Simulation summary

The recoil ejection of F from the surface of surface of amorphous InGaZnO4, initially bare, with 3.4 HF per nm² added (T = 0 K, cell area A = 1.16 nm², outward recoil ⊥ surface, F bound to 1 surface In, height −0.90 Å relative to the topmost atom) was studied in r2SCAN meta-GGA (remark: a learned potential made the glass), where its F–In distance (bond to the surface, before recoil) equals 2.05 Å, its QTAIM charge of the kicked F atom prior to the kick equals -0.76 e and its average QTAIM charge of the In atoms directly bonded to it before the impulse equals 1.99 e.